At the r2SCAN level, an O atom (bonded to 1 In and 2 Ga; 2.83 Å from the defect) at an O vacancy holding one H (charge +1; as H on metal; the missing O was bonded to 2 In, 1 Ga and 1 Zn; nearest metals Zn at 2.1 Å, Ga at 2.2 Å, In at 2.6 Å, In at 2.7 Å and Ga at 3.3 Å) in amorphous InGaZnO4 of low density (4.75 g/cm³) (remark: not checked against measurements; a learned potential made the glass; without the cell's charged background, about 0.2 eV higher per unit of positive charge; with the core hole its sign may differ) shows an O 1s BE shift (initial state only) vs. mean O BE of the defect-free film of -0.03 eV and an O 1s BE shift (initial state only, same atom, defective minus pristine) of -0.09 eV.